amorphous 3:2:1 indium-gallium-zinc oxide, O atom (bonded to 3 In; 3.19 Å from the defect) at an O vacancy (charge 0; the missing O was bonded to 2 In, 1 Ga and 1 Zn; nearest metals Zn at 1.7 Å, Ga at 1.7 Å, In at 2.6 Å, In at 3.0 Å and In at 3.7 Å) | r2SCAN (remark: such values missed their lab check; a learned potential made the glass) | NQCC C_Q for ¹⁷O 5.32 MHz | asymmetry ηQ of the quadrupole coupling tensor 0.18
tetragonal polymorph of HfO₂ (P42/nmc) with silicon replacing 6.25% of the host cations, zero stress, one Hf₃₀Si₂O₆₄ special quasirandom structure (SQS) | LDA (remark: not checked against measurements; the tetragonal cell is distorted, and is tetragonal only on average; the cell is held, and may deform if free) | average high-frequency dielectric constant ε∞ 5.07
a-HfO₂ surface, OH coverage 6.7 nm⁻², reaction O-H* + HfCl4 → O-HfCl3* + HCl (first ligand exchange), in-plane supercell area 1.19 nm² | transition-state theory on HSE06-D3(BJ)//r2SCAN+rVV10 (remark: r2SCAN+rVV10 missed its lab check on barriers; one patch of a glass that a learned potential made; the products lie above the transition state) | log10 of the surface reaction rate constant in s⁻¹, starting from the adsorbed state, at 100 °C -2.3 | log10 of the surface reaction rate constant in s⁻¹, starting from the adsorbed state, at 200 °C 0.7 | log10 of the surface reaction rate constant in s⁻¹, starting from the adsorbed state, at 300 °C 2.7 | log10 of the surface reaction rate constant in s⁻¹, starting from the adsorbed state, at 400 °C 4.1
gaseous AlCl(NHtBu), name: (tert-butylamido)chloroaluminium | ωB97M-V without VV10//ωB97X-D3(BJ) | dipole moment μ 2.83 D